According to PBEsol, tungsten at the niobium position in ordered Ta0.5Nb0.5Al3 [P4/mmm, tetragonal] (substituted fraction x = 1/4) has a length of lattice vector a of 3.818 Å, a c lattice constant of 8.487 Å, a ⟨d⟩ from the doped site to its 12 NNs of 2.798 Å and a relative change in volume per atom of -0.761 %.